{"compound": "amorphous Si3N4 with 4.3 NH2 and 4.3 NH per nm²", "system": "full inhibitor layer of CF3COOH (bound by CF3COOH + NH2* → C2O2F3* + NH3), 1.16 nm² cell, 3.4 molecules per nm²", "method": "optB88-vdW//r2SCAN+rVV10", "remark": "r2SCAN+rVV10 missed its lab check on layers' densities and losses; one patch of a glass that a learned potential made; the slab has a lower form", "average reaction energy per molecule [eV]": -0.70, "reaction energy of putting back the most weakly held molecule [eV]": -0.46}
{"compound": "methylated amorphous SiO2 (a model of SiOCH), with 2.8 Si-CH3 and 1.4 OH per nm²", "system": "full inhibitor layer of ethanol (bound by EtOH → C2H5O* + H*, opening a bond of the surface), 1.45 nm² cell, 3.4 molecules per nm²", "method": "optB88-vdW//r2SCAN+rVV10", "remark": "r2SCAN+rVV10 missed its lab check on layers' densities and losses; one patch of a glass that a learned potential made; sensitive to the site; the slab may have a lower form; this layer may not form", "average reaction energy per molecule [eV]": -0.93, "reaction energy of putting back the most weakly held molecule [eV]": -0.86}
{"compound": "bare Mo(110) slab", "system": "full inhibitor layer of FC6H4NH2 (bound by FC6H4NH2 → C6H5NF* + ½ H2), surface cell area 1.54 nm², 2.6 molecules nm⁻²", "method": "optB88-vdW//r2SCAN+rVV10", "remark": "r2SCAN+rVV10 missed its lab check on layers' densities and losses; the full layer is bonded otherwise than a lone molecule", "average reaction energy per molecule [eV]": -2.33, "reaction energy of putting back the most weakly held molecule [eV]": -1.74}
{"compound": "bare W(110)", "system": "full inhibitor layer of N,N-dimethylaniline (bound by PhNMe2 → C8H10N* + ½ H2), 1.48 nm² cell, 2.0 molecules per nm²", "method": "RPBE//r2SCAN+rVV10", "remark": "r2SCAN+rVV10 missed its lab check on layers' densities and losses", "average reaction energy per molecule [eV]": -0.12, "reaction energy of putting back the most weakly held molecule [eV]": 0.62}
{"compound": "bare Ru(0001)", "system": "full inhibitor layer of C6H6 (bound by C6H6 → C6H6*), 1.57 nm² cell, 2.5 molecules per nm²", "method": "optB88-vdW//r2SCAN+rVV10", "remark": "r2SCAN+rVV10 missed its lab check on layers' densities and losses", "average reaction energy per molecule [eV]": -1.84, "reaction energy of putting back the most weakly held molecule [eV]": -1.54}
{"compound": "(001)-oriented monoclinic HfO2 with an aminated surface of 3.8 NH2 bridges and 3.8 OH bridges per nm²", "system": "full inhibitor layer of aniline (bound by aniline + NH2* → C6H6N* + NH3), surface cell area 1.06 nm², 3.8 molecules nm⁻²", "method": "ωB97M-V//r2SCAN+rVV10", "remark": "r2SCAN+rVV10 missed its lab check on layers' densities and losses; the slab has a lower form", "average reaction energy per molecule [eV]": -0.21, "reaction energy of putting back the most weakly held molecule [eV]": -0.34}
{"compound": "bare Cu(111) slab", "system": "full inhibitor layer of benzenethiol (bound by PhSH → C6H5S* + ½ H2), surface cell area 1.48 nm², 5.4 molecules nm⁻²", "method": "optB88-vdW//r2SCAN+rVV10", "remark": "r2SCAN+rVV10 missed its lab check on layers' densities and losses; the full layer is bonded otherwise than a lone molecule", "average reaction energy per molecule [eV]": -1.28, "reaction energy of putting back the most weakly held molecule [eV]": -1.08}
{"compound": "clean TiN(100) surface", "system": "full inhibitor layer of (diethylamino)trimethylsilane (bound by SiMe3(NEt2) → SiC7H18N* + ½ H2), surface cell area 1.78 nm², 1.7 molecules nm⁻²", "method": "r2SCAN+rVV10", "remark": "this method missed its lab check on layers' densities and losses; this layer may not form", "average reaction energy per molecule [eV]": -0.72, "reaction energy of putting back the most weakly held molecule [eV]": -0.83}
{"compound": "a-Al2O3 slab with 7.2 surface OH per nm²", "system": "full inhibitor layer of butanoic acid (bound by nPrCOOH + OH* → C4H7O2* + H2O), surface cell area 1.11 nm², 4.5 molecules nm⁻²", "method": "r2SCAN+rVV10", "remark": "this method missed its lab check on layers' densities and losses; one patch of a glass that a learned potential made; the slab has a lower form", "average reaction energy per molecule [eV]": -0.57, "reaction energy of putting back the most weakly held molecule [eV]": -0.58}
{"compound": "hydroxylated (-111) surface of monoclinic ZrO2, with 4.5 bridging OH groups per nm²", "system": "full inhibitor layer of pyridine (bound by pyridine → pyridine*), surface cell area 1.33 nm², 3.8 molecules nm⁻²", "method": "optB88-vdW//r2SCAN+rVV10", "remark": "r2SCAN+rVV10 missed its lab check on layers' densities and losses; this layer may not form", "average reaction energy per molecule [eV]": -1.24, "reaction energy of putting back the most weakly held molecule [eV]": -1.13}
{"compound": "Si(100)-(2×1), with one H on each dimer atom", "system": "full inhibitor layer of aniline (bound by aniline → C6H6N* + H*, opening a bond of the surface), 1.18 nm² cell, 3.4 molecules per nm²", "method": "ωB97M-V//r2SCAN+rVV10", "remark": "r2SCAN+rVV10 missed its lab check on layers' densities and losses; this layer may not form", "average reaction energy per molecule [eV]": -0.83, "reaction energy of putting back the most weakly held molecule [eV]": -0.74}
{"compound": "hydroxylated rutile SnO2(110), with 4.7 terminal OH and 4.7 bridging OH per nm²", "system": "full inhibitor layer of butanethiol (bound by BuSH + OH* → C4H9S* + H2O), surface cell area 1.29 nm², 3.1 molecules nm⁻²", "method": "optB88-vdW//r2SCAN+rVV10", "remark": "r2SCAN+rVV10 missed its lab check on layers' densities and losses; this layer may not form", "average reaction energy per molecule [eV]": -0.35, "reaction energy of putting back the most weakly held molecule [eV]": -0.29}
{"compound": "a-WO3 with 4.1 OH/nm² (W native oxide model)", "system": "full inhibitor layer of butylphosphonic acid (bound by BuPO3H2 + OH* → PC4H10O3* + H2O), surface cell area 1.46 nm², 1.4 molecules nm⁻²", "method": "r2SCAN+rVV10", "remark": "this method missed its lab check on layers' densities and losses; one more molecule would fit; one patch of a glass that a learned potential made", "average reaction energy per molecule [eV]": -1.14, "reaction energy of putting back the most weakly held molecule [eV]": -1.08}
{"compound": "a-TiO2 slab with 4.1 surface OH per nm²", "system": "full inhibitor layer of (dimethylamino)trimethylsilane (bound by SiMe3(NMe2) + H* → SiC3H9* + C2H7N), surface cell area 1.46 nm², 3.4 molecules nm⁻²", "method": "optB88-vdW//r2SCAN+rVV10", "remark": "r2SCAN+rVV10 missed its lab check on layers' densities and losses; one patch of a glass that a learned potential made", "average reaction energy per molecule [eV]": -1.13, "reaction energy of putting back the most weakly held molecule [eV]": -1.09}